First-principles data

Ge–O bond cleavage in Ge(OH)$_{3}$-OH by HF with H$_{3}$O⁺ in aqueous solution, associative reaction path, 1 M etchant as a preformed complex, 3 added explicit waters | ωB97M-V/SMD//B3LYP-D4 (remark: this method missed its lab check; in ωB97M-V/SMD it lies below a neighboring minimum, so is no barrier from that side) | ΔG‡(TS2, H transfer) measured from the separated reactants at 25 °C 12.9 kJ mol⁻¹
cubic intermetallic PdAl (space group P2$_{1}$3) | PBEsol + defect scattering theory (remark: not checked against measurements) | off-stoichiometry residual resistivity coefficient per at.% Pd excess, for Pd atoms occupying Al sites at low defect concentration 43.7 μΩ cm | off-stoichiometry residual resistivity coefficient per at.% Al excess, for Al atoms occupying Pd sites at low defect concentration 15.5 μΩ cm
cubic diamond (C), chlorine substitutional (Cl$_{C}$), net charge: +2, unpaired electrons: 1 | r2SCAN + T-matrix (remark: not checked against measurements; leaves out scattering by the defect's spin or reorientation) | phonon-scattering resonance frequency f$_{res}$ 7.7 THz
gas-phase reaction CoCp(CO)(PF3) → CoCp(CO) + PF3 | a collision-limit estimate on CCSD(T)//PBE0-D3(BJ) (remark: not checked against measurements; a large T1 diagnostic) | log10 of an upper bound on the high-pressure rate constant in s⁻¹ at 200 °C 0.4 | log10 of an upper bound on the high-pressure rate constant in s⁻¹ at 300 °C 3.8 | log10 of an upper bound on the high-pressure rate constant in s⁻¹ at 400 °C 6.2
monoclinic HfO$_{2}$ (space group P2$_{1}$/c), vacancy-silicon pair (V$_{Hf}$–Si$_{Hf}$), charge state -3, total spin 1/2, approximate point group C1 | hybrid DFT (HSE06) | total net spin on hafnium atoms -0.02 electrons | total net spin on oxygen atoms 1.02 electrons | total net spin on silicon atoms 0.00 electrons
single gas-phase pair of neutral Lu and Pt atoms, lowest-lying state found, measured from the free-atom dissociation limit | scalar-relativistic r2SCAN (remark: not checked against measurements; lacks spin-orbit coupling, which matters here) | pair potential V(r) at r = 1.8 Å -0.412 eV | pair potential V(r) at r = 2 Å -4.337 eV
F on O's site in amorphous In-Ga-Zn oxide (In:Ga:Zn = 5:1:3), at an O site originally bonded to Ga at 1.88 Å, In at 2.16 Å, In at 2.18 Å, In at 2.23 Å | HISS (remark: a learned potential made the glass; not checked against measurements; one site in one model; includes a lasting rearrangement of the glass) | transition level ε(1+/1-) measured down from the CBM -0.72 eV
amorphous In-Ga-Zn oxide (In:Ga:Zn = 1:1:2), O atom (bonded to 1 In and 3 Zn; 2.91 Å from the defect) at an O vacancy holding one H (charge +1; as H on metal; the missing O was bonded to 2 In and 2 Zn; nearest metals In at 1.9 Å, Zn at 2.5 Å, In at 2.6 Å, Zn at 3.0 Å and Zn at 3.4 Å) | DFT (r2SCAN) (remark: such values missed their lab check; a learned potential made the glass) | ¹⁷O C_Q -4.05 MHz | electric-field-gradient (EFG) asymmetry η 0.16
HfSiO4 (space group I41/amd), Nb on Hf's site | DFT (r2SCAN) | net atomic charge of Nb from Bader analysis, defect charge state +1 2.96 e | net atomic charge of Nb from Bader analysis, defect charge state 0 2.60 e | net atomic charge of Nb from Bader analysis, defect charge state -1 2.15 e
reaction 3/2 [RhCl(CO)2]2(g) + 11/2 SiH4(g) → Rh3Si4(s) + 3/2 SiCl2(g) + 6 CO(g) + 11 H2(g) | rev-vdW-DF2 (remark: this method missed its lab check, putting depositions too far uphill) | electronic energy change of the reaction, ΔE -1.16 eV | reaction free energy ΔG(T = 200 °C, p$_{i}$ = 1 bar for each gas) -8.62 eV | reaction free energy ΔG(T = 300 °C, p$_{i}$ = 1 bar for each gas) -10.01 eV | reaction free energy ΔG(T = 400 °C, p$_{i}$ = 1 bar for each gas) -11.42 eV
cubic intermetallic PdAl$_{2}$ (space group Fm-3m) | RPBE | cell length a 5.984 angstrom
substitutional hydrogen on an oxygen site, H_O, in amorphous indium tin zinc oxide (In:Sn:Zn = 3:1:2), mean across sites | HSE06 (relaxed in HSE06) + transition-state theory with r2SCAN prefactors (remark: a learned potential made the glass; not checked against measurements; in r2SCAN it would probably ionise first at some sites) | log10 hopping rate [s⁻¹], easiest (lowest-E$_{a}$) H hop among metals, charge +1, 100 °C -6.6 | log10 hopping rate [s⁻¹], easiest (lowest-E$_{a}$) H hop among metals, charge +1, 250 °C -1.0 | log10 hopping rate [s⁻¹], easiest (lowest-E$_{a}$) H hop among metals, charge +1, 400 °C 2.2
monoclinic hafnium zirconium oxide (HfZrO$_{4}$) (space group Pc), lanthanum-on-zirconium substitution (La$_{Zr}$), polar orthorhombic phase, Hf and Zr in alternate (001) planes, charge +1, spin 1, about C1 symmetry, nucleus: O with 2 Zr at 2.15 to 2.22 Å, 1 Hf at 2.23 Å and 1 O at 2.31 Å, with the most spin | PBEsol on HSE06 geometries (remark: a lower, rearranged state exists; the defect's images may have set the spin's place) | ¹⁷O hyperfine coupling (A$_{xx}$ + A$_{yy}$ + A$_{zz}$)/3 -15.3 MHz | ¹⁷O dipolar hyperfine coupling T (A∥ = a$_{iso}$ + 2T) -35.6 MHz | C$_{Q}$(¹⁷O) -6.47 MHz | atomic spin population (Voronoi partitioning) 0.464 electrons
bare TiO$_{2}$ rutile (110) surface, surface Ti atom (bonded to 5 O, and to N of the adsorbate; 1.0 Å below the adsorbate-free surface's top heavy atom) beside the adsorbed product of the step Hf(NMe2)4 → Hf(NMe2)3* + NMe2*, 0.87 nm⁻² coverage | r2SCAN ΔSCF on r2SCAN+rVV10 geometries (remark: its lab check passed, but had no case like this; the product may have lower forms; less sure for a transition metal in a compound) | ΔBE_initial(Ti 2p3/2) vs. substrate peak -0.51 eV
SiI$_{3}$OCH(CH$_{3}$)$_{2}$(ads) on the mixed Si–Ti termination of C54-TiSi$_{2}$(131) (unit cell edges a < b < c) | r2SCAN+rVV10//rev-vdW-DF2 (remark: the same calculation in rev-vdW-DF2 missed its lab check on binding energies; an adsorbate has partly split; some starts fell apart, so it may be short-lived) | free energy of adsorption with harmonic vibrational contributions at 200 °C and 10 Pa -1.36 eV | free energy of adsorption with harmonic vibrational contributions at 300 °C and 10 Pa -1.07 eV | free energy of adsorption with harmonic vibrational contributions at 400 °C and 10 Pa -0.78 eV
cubic intermetallic SrMg (space group Pm-3m), r2SCAN-optimized geometry | PBEsol + Boltzmann transport with a constant mean free path (remark: the same calculation in r2SCAN missed its lab check) | apparent carrier density 1/(e·abs(⟨R$_{H}$⟩)) at 295 K 4.91 ×10²² cm⁻³ | Hall mobility per nm of mean free path at 295 K 0.809 cm²/Vs
organosilicate glass (SiCOH) with two methyl groups to three Si (modelled as Si27C18O45H54), reaction Si-O + NH3 → Si-NH2 + H-O of one molecule with one Si-O bond, at one 1.63 Å bond picked as typical, with the attacked Si bonded to 3 O and 1 C, and the leaving O to 2 Si at an angle of 148° to the bond | PBE0-D3(BJ) on r2SCAN+rVV10 geometries (remark: not checked against measurements; the glass is a bond-switching model) | reactant complex energy with respect to the isolated molecule and the empty glass -0.16 eV
B at the coincidence interface of Ru(0001) with Ta-terminated WC-type TaN(0001), one solute atom per 1.01 nm², matched at 16:13 surface cells, rotated by 13.9°, TaN strained by 2.2% and 2.2% | RPBE (remark: not checked against measurements; an idealized interface, with no sites tried inside the TaN) | lowest segregation energy, referenced to an interstitial site in bulk Ru (negative values favour segregation) -1.59 eV
clean (110) facet of Mo, reaction [C5H7O2]* + Mo(PhEt)2 → [C5H7O2]Mo(PhEt)* + PhEt (Mo(PhEt)2 = bis(ethylbenzene)molybdenum) at a full inhibitor layer of acetylacetone (enol) (bound by Hacac → C5H7O2* + ½ H2; 3.3 per nm²), less one molecule per cell,, surface cell area 1.54 nm², p = 10 Pa | transition-state theory on r2SCAN+rVV10 (remark: not checked against measurements; a spectator ligand has slipped on or left its metal; an upper limit; assumes that the by-product leaves freely; from a constrained structure, not a true saddle; the final products' energy is unknown; with estimated vibrations) | log10(r$_{net}$ / s⁻¹) per site at 150 °C, competing reactions neglected -13.6 | log10(r$_{net}$ / s⁻¹) per site at 250 °C, competing reactions neglected -11.4 | log10(r$_{net}$ / s⁻¹) per site at 350 °C, competing reactions neglected -9.9
zincblende CdS, gallium-on-cadmium substitution (Ga$_{Cd}$) | DD-RSH-CAM + a hydrogenic model with r2SCAN's band mass (remark: this method missed its lab check) | transition level ε(1+/0) measured from the VBM 2.65 eV | transition level ε(1+/0) measured down from the CBM 0.03 eV; vs experimental value: CdS (P63mc): defect level below the conduction band 33.1 meV, or 0.0331 eV (for Ga, donor)
o-Hf$_{0.5}$Zr$_{0.5}$O$_{2}$(100) on a-SiO$_{2}$, O atom (bonded to 1 Si at 1.69 Å, 1 Zr at 2.09 Å and 1 Hf at 2.10 Å; 0.1 Å into the orthorhombic Hf0.5Zr0.5O2 from the interface) in a stack | HSE06 ΔSCF (remark: atoms' shifts narrowly missed their lab check; one small model of the interface; the alloy is an ordered stand-in) | O 1s BE shift (vs. mean line inside orthorhombic Hf$_{0.5}$Zr$_{0.5}$O$_{2}$) 0.73 eV
hexagonal zinc oxide (ZnO) (space group P6$_{3}$mc), interstitial copper atom at an I₁-type stacking fault on (0001), q = +1 | PBEsol on r2SCAN geometries (remark: not checked against measurements) | minimum segregation energy over sites in the planar fault, for the side of the polar fault on which the defect has the lower energy, negative if bound to the fault -0.173 eV
β-Si$_{3}$N$_{4}$(0001) with 6.0 OH/nm² and 6.0 NH/nm², tricarbonyl(trimethylenemethane)ruthenium adsorbed on a full inhibitor layer of (dimethylamino)trimethylsilane (bound by SiMe3(NMe2) + H* → SiC3H9* + C2H7N; 2.0 per nm²), supercell area of 1.50 nm² | rev-vdW-DF2//r2SCAN+rVV10 (remark: not checked against measurements; the slab has a lower form) | adsorption energy of the intact molecule, negative when bound -0.36 eV
gaseous BCl2I⁺, doublet, cation of: dichloroiodoborane | ωB97X-D3(BJ) | q$_{Hirshfeld}$(B) 0.18 e | per-atom Cl Hirshfeld charge 0.10 e | q$_{Hirshfeld}$(I) 0.62 e | Hirshfeld spin population on the B atom 0.01 | Hirshfeld spin population on each Cl atom 0.03 | Hirshfeld spin population on the I atom 0.93
tetragonal intermetallic La$_{2}$Rh$_{2}$In (space group P4/mbm), r2SCAN-optimized geometry | DFT-PBEsol | Sharvin conductance per unit area through the (001) plane 0.388 ×10¹⁵ S/m² | Sharvin conductance per unit area through the (100) plane 0.262 ×10¹⁵ S/m² | Sharvin conductance per unit area through the (110) plane 0.265 ×10¹⁵ S/m² | Sharvin conductance per unit area through the (101) plane 0.378 ×10¹⁵ S/m² | Sharvin conductance per unit area through the (111) plane 0.365 ×10¹⁵ S/m²
CHOH* → CH* + OH* on Ni-terminated δ-Ni$_{2}$Si(100) (b < a < c) | RPBE//rev-vdW-DF2 (remark: not checked against measurements) | reaction energy for separately adsorbed reactants and products -0.49 eV
oxidative reaction between the ClO⁻ ion and the Si–H bond of Si(SiH$_{3}$)$_{3}$–H (a molecular model of silicon) in aqueous medium, extra explicit H2O: 3, etchant: 1 mol/L, reaction type: multistep oxidation | ωB97M-V/SMD//B3LYP-D4 (remark: this method missed its lab check; the change with temperature is unreliable) | Gibbs free energy of activation ΔG‡ at 80 °C for the greatest climb from the reactants or any previously reached minimum 108.0 kJ mol⁻¹ | per-bond log10 TST rate (rate in s⁻¹) for 1 M etchant at T = 80 °C -3.1
the gas-phase dissociation Mo(PH3) → Mo + PH3 | B2GP-PLYP-D3(BJ)//ωB97X-D3(BJ) (remark: not checked against measurements; a species has a lower, rearranged form) | BDE(0 K) 0.25 eV
reaction Ru(acac)2(CO)2(g) → Ru(s) + Hacac(g) + 3 CH2CO(g) + CO(g), Hacac: acetylacetone (enol), acac: acetylacetonate | CCSD(T) with measured sublimation enthalpies | enthalpy of reaction at 298 K 4.76 eV
freestanding ZrO$_{2}$ membrane with (-111) faces and 5 cation layers, derived from the monoclinic P21/c polymorph, 1 O_ads (peroxide)/44 Å² on each face | one-shot HSE06 on r2SCAN+rVV10 orbitals and geometries (remark: this method missed its lab check; the k-mesh can miss a band edge) | E$_{vac}$ − E$_{VBM}$(bulk) averaged over both surfaces 8.10 eV
initially clean Al(110) after adsorption of 6.7 Br atoms per nm², cell area 0.90 nm² | r2SCAN+rVV10 | number of cleaved back bonds in the supercell 0.0
hexagonal intermetallic Al$_{3}$Ir (space group P6$_{3}$/mmc), (10-11) single crystal, transport along [-12-10], fully diffuse surface scattering (p = 0) | r2SCAN + a Boltzmann size-effect model (remark: not checked against measurements; its bulk resistivity comes from a calculation that missed its lab check; the lattice has imaginary phonons at 295 K in one or more functionals) | ρ$_{film}$ (5 nm, 295 K) 65.7 μΩ cm | ρ$_{film}$ (10 nm, 295 K) 47.1 μΩ cm | ρ$_{film}$ (20 nm, 295 K) 36.1 μΩ cm